Calculated properties

Cs2AgVS4 [Fddd, #70] by HSE06 => computed bandgap energy 2.46 eV
tetragonal YLF, on the r2SCAN structure by PBE0 => computed bandgap energy 11.10 eV; vs measured: band gap = 10.0 eV (scheelite)